According to HSE06, rhombohedral Mo3TaO8 (space group R-3, #148) (using the TaRu3O8 cell parameters) has a mean density of states in a window of roughly ±0.4 eV centred on EF of 0.145 states/eV per atom and a near-EF spin polarization of 99.97 %.
At the r²SCAN+rVV10 level, Ag2FeCuP2O8 (space group P-4) (remark: doubtful: it includes the strain energy of another functional's geometry) shows a heat of formation of -1.60 eV/atom.
According to revM11, monoclinic ordered BeBr1.5I0.5 (space group Cm, #8) has a calculated direct gap Eg,dir of 10.26 eV.
At the HSE06 level, tetragonal SnGaCuSe4 (space group I-4, #82) shows a calculated direct gap Eg,dir of 1.583 eV and a hole effective mass (harmonic mean over directions) of 0.416 m₀.